In-Ga-Zn oxide (amorphous, 3:2:1 metal atomic ratio), In atom (bonded to 5 O and 1 H; to 5 O without the defect; 2.15 Å from the defect) at an O vacancy holding one H (charge -1; as H on metal; the missing O was bonded to 1 In and 2 Ga; nearest metals Ga at 1.8 Å, In at 2.4 Å, Ga at 2.8 Å, In at 3.4 Å and Ga at 3.5 Å) / HSE06 on r²SCAN geometries (remark: such values missed their lab check, which had only other elements; a learned potential made the glass; it may ionize in a larger cell; metals trap two of the electrons, and in HSE06 such forms are almost never as stable as charge +1) / quadrupole coupling C_Q of ¹¹⁵In 241 MHz